La6Ir2CoAu (R3), Ag_{Ir} center (next to 1 Au and 6 La), 1 of 6 replaced by PBEsol => substitution energy E_sub 1.3 eV
scheelite-type TmVO4 by r2SCAN => net magnetic moment μ 0.3 μ_B/atom
MnFe3Ni (R3m) by r2SCAN (remark: doubtful: it includes the strain energy of another functional's geometry) => formation enthalpy 0.3 eV atom⁻¹
Sr2VN3 (C2/c), (001)-oriented surface, 6.1 Å thick by r²SCAN+rVV10 => surface energy σ 1.2 J/m^2
Sr2Ir3AgGa4 (C222), Si_{Ga} center (site 3 of 3), 1 of 12 replaced by PET-OMat-S (machine-learned potential) => substitution energy E_sub -0.4 eV
Fr2Se (Fm-3m), (110)-oriented surface, 8.9 Å thick by HSEsol => ionisation energy 3.5 eV
alpha-potassium octahydrotriborate, zinc on the boron site (4-fold site), 8.33% Zn-doped by HSEsol => calculated largest energy gap near the Fermi level 4.166 eV, calculated HOMO-LUMO gap 2.212 eV, net spin magnetic moment per cell 1 Bohr magnetons, highest spin magnetic moment among all atomic sites 0.183 Bohr magnetons
NbSn2S6, neutral S_{Sn} center in a sheet, 27-site supercell, all Δμ = 0 relative to the elemental phases by LDA (remark: doubtful: it includes the strain energy of another functional's geometry) => defect formation energy 2.3 eV
LaY2Ni9 (R-3m) by MACE-MPA-0 (machine-learned potential) => C44 54.67 GPa, VRH Poisson's ratio 0.314, polycrystalline P-wave velocity 4.923 km s⁻¹, S-wave velocity of the polycrystalline material 2.564 km s⁻¹, elastic Debye temperature θD 347.6 K
SbBrCl3 (P1), neutral Br vacancy (site 1 of 2), 30-atom cell, from the pure elements by r²SCAN+D3(BJ) => defect formation energy 1.1 eV
HfZr3SeTe7 (Pm), As substituting for Te (site 5 of 7), 1 in 14 by r²SCAN+D3(BJ) => a 6.816 angstrom, unit-cell parameter b 3.936 angstrom, c 13.28 angstrom, mean dopant–neighbour distance over the 3 closest atoms 2.641 angstrom, relative change in volume per atom -1.970 %
MgPd3Au3 (P6_3/m), Ag_{Pd} center, 1 of 12 replaced by PBEsol => substitution energy E_sub 0.3 eV
CsLi2BaBr5 (P4/mmm), Se substituting for Br (6-fold site), 1 in 20 by PBEsol => net spin magnetic moment per cell 1 Bohr magnetons, highest spin magnetic moment among all atomic sites 0.534 Bohr magnetons
Ga2GeS (I-42d), (110)-oriented surface, 4.0 Å thick by r2SCAN => EA 3.6 eV
Au2Ag7 (P-62m), (10-10) surface, 6.9 Å film by HSE12s (remark: doubtful) => N(E) within ~0.2 eV of EF 0.277 states/eV per atom
MoPt5Cu4 (P4/mmm), (101)-oriented surface, 5.4 Å thick by r2SCAN => E_vac − EF 5.0 eV